1. TiNb2MoN4 (space group P3m1), neutral Mo-on-Nb antisite (site 2 of 2), 32-atom cell: GGA-PBE density of states within about 0.4 eV of the Fermi level 0.400 states/eV per atom
2. Pb2SSe (space group P4/mmm), (110) surface, 12.2 Å film: revPBE ionization potential 4.38 eV
3. Pb2SO, atomically thin sheet: RPBE electron affinity 2.33 eV
4. tetragonal SrPd2As2 (100) surface (space group I4/mmm), 6.7 Å film: PBE+rVV10L (remark: doubtful: it includes the strain energy of another functional's geometry) surface energy 0.96 J/m²